CaGe2 (calcium digermanide) in #139 by DFT (LDA) → density of states within about 0.2 eV of the Fermi level 0.435 states/eV per atom, mean Fermi velocity 8.741 10⁵ m/s
Ba4InNbO8 (barium indium niobium oxide) in #12, pressure: 6 GPa by MACE-MPA-0 (machine-learned potential) → volume 16.4 Å³ per atom
InGa2Al3N6 (indium gallium aluminum nitride) in #8, pressure: 4 GPa by HSE06@PBE → calculated band gap 3.27 eV
La4AgAuCu2Se8 in P2, -3% uniaxial strain along [010] by DFT (PBEsol) → energy relative to the unstrained cell 2.910 meV/atom, uniaxial stress, positive in tension -1.372 GPa
As2AlN3 in R3 by PET-OMat-S (machine-learned potential) → energy of formation 0.21 eV per atom
BeZnS2 (beryllium zinc sulfide) in #122 by DFT (PBE) → energy of formation -0.92 eV per atom
BaSrZr2O6 (barium strontium zirconium oxide) in #38, +3.6% (001) biaxial strain, out-of-plane dimension fixed by DFT (PBEsol) (remark: doubtful) → mean electron mass 0.61 electron masses
rutile nickelous fluoride in #136, (001) biaxial strain, ε = +1.6% by PBE+U → calculated smallest direct gap 4.616 eV [lab value: unstrained NiF2 (P42/mnm): band gap 9.0 eV]
Zn3S2Se in #156, pressure: 6 GPa by SevenNet-0 (machine-learned potential) → lowest optical phonon at the zone centre (negative if imaginary) 55.23 cm⁻¹
Pb2SO5 in C2/m, +2% biaxial strain in the (001) plane, other dimensions held by PW91 → calculated band gap 3.15 eV
WMo3Te8 (tungsten molybdenum telluride) in #6, (001) biaxial strain, ε = -1.5% by DFT (r2SCAN) → density of states within about 0.4 eV of the Fermi level 0.292 states/eV per atom
SrCaCd4Bi4 intermetallic in #10, (001) biaxial strain, ε = -3% by PET-MAD-S 1.6 (machine-learned potential) → energy relative to the unstrained cell 12.64 meV/atom, mean in-plane stress, positive in tension -2.156 GPa
NbN (niobium(III) nitride) in #189 by revPBE → density of states within about 0.2 eV of the Fermi level 0.141 states/eV per atom
Ga2AlNAs2 in Imm2 by PW91 → volume 18.7 Å³ per atom
Hf3ZrO8 (hafnium zirconium oxide) in #115, +1.6% (100) biaxial strain, out-of-plane dimension fixed by PET-MAD-S 1.6 (machine-learned potential) → energy relative to the unstrained cell 7.421 meV/atom, mean in-plane stress, positive in tension 6.200 GPa
Mn2PCl in #166, pressure: 6 GPa by DFT (PBE) → largest spin moment on one atom 3.469 μB